| formula | case | functional | remark | result |
|---|---|---|---|---|
| bare W(110) | reaction MoF6 → MoF5* + F* at a full inhibitor layer of butanethiol (bound by BuSH → C4H9S* + ½ H2; 6.1 per nm²), 1.48 nm² cell, gas at 10 Pa | transition-state theory on rev-vdW-DF2//r2SCAN+rVV10 | not checked against measurements; each molecule is taken to wait as the bound ion; from a constrained structure, not a true saddle; other bonds change too; the inhibitors move aside, over an unknown barrier; the top may be a constrained point on the way into the layer; with estimated vibrations | base-10 logarithm of the reverse rate coefficient in s⁻¹ at 400 °C -2.8; log10 of the reactive uptake coefficient at 400 °C -11.7 |
| bare Ru(0001) slab | reaction Ru(acac)2(CO)2 → Ru(acac)2(CO)* + CO* (Ru(acac)2(CO)2 = bis(acetylacetonato)dicarbonylruthenium) at a full inhibitor layer of butanethiol (bound by BuSH → C4H9S* + ½ H2; 5.7 per nm²), less one molecule per cell,, 1.57 nm² supercell, gas pressure 10 Pa | transition-state theory on optB88-vdW//r2SCAN+rVV10 | not checked against measurements; a higher saddle may lie on the way; a product has no bond to the surface, and might desorb; from a constrained structure, not a true saddle; other bonds change too; the inhibitors move aside, over an unknown barrier; with estimated vibrations | base-10 logarithm of the reverse rate coefficient in s⁻¹ at 250 °C 9.3 |
| amorphous HfO2 with 6.7 OH per nm² | reaction C6H6O3P* + H* → C6H6 + HO3P* at a full inhibitor layer of phenylphosphonic acid (bound by PhPO3H2 + OH* → PC6H5O3* + H* + H2O; 3.3 per nm²), 1.19 nm² cell | transition-state theory on ωB97M-V//r2SCAN+rVV10 | r2SCAN+rVV10 missed its lab check on layers' densities and losses; one patch of a glass that a learned potential made; other bonds change too | base-10 logarithm of the reverse rate coefficient in s⁻¹ at 250 °C 6.2; Ea for desorption of the gaseous product (Arrhenius, 250 °C) 0.58 eV; log10 of the rate coefficient for desorption of the gaseous product in s⁻¹ at 250 °C 10.0 |
| amorphous Al2O3 with 7.2 OH/nm² | reaction O-H* + SiMe3(NMe2) → O-SiMe3* + HNMe2 (SiMe3(NMe2) = (dimethylamino)trimethylsilane), 1.11 nm² supercell, gas pressure 10 Pa | transition-state theory on HSE06-D3(BJ)//r2SCAN+rVV10 | r2SCAN+rVV10 missed its lab check on sticking probabilities; one patch of a glass that a learned potential made; the saddle may be that of another motion; the slab has a lower form | base-10 logarithm of the reverse rate coefficient in s⁻¹ at 250 °C -3.8 |
| clean TiN(100) | reaction [C2H5S]* + MoCl5 → Cl* + [C2H5S]MoCl4* at a full inhibitor layer of diethyl disulfide (bound by Et2S2 → 2 C2H5S*; 2.8 per nm²), less one molecule per cell,, 1.78 nm² supercell, gas pressure 10 Pa | transition-state theory on rev-vdW-DF2//r2SCAN+rVV10 | not checked against measurements; from a constrained structure, not a true saddle; in the adsorbed product the ligand only bridges to the surface; with estimated vibrations | base-10 logarithm of the reverse rate coefficient in s⁻¹ at 400 °C 11.7 |
| bare Cu(111) slab | reaction Hf(MeCp)2Me2 → Hf(MeCp)2Me* + Me* (Hf(MeCp)2Me2 = dimethylbis(methylcyclopentadienyl)hafnium) at a full inhibitor layer of butanethiol (bound by BuSH → C4H9S* + ½ H2; 6.1 per nm²), 1.48 nm² supercell, gas pressure 10 Pa | transition-state theory on r2SCAN+rVV10 | not checked against measurements; a higher saddle may lie on the way; a product has no bond to the surface, and might desorb; a surface atom is drawn up, over an unknown barrier; from a constrained structure, not a true saddle; the top may be a constrained point on the way into the layer; with estimated vibrations | base-10 logarithm of the reverse rate coefficient in s⁻¹ at 250 °C 0.3 |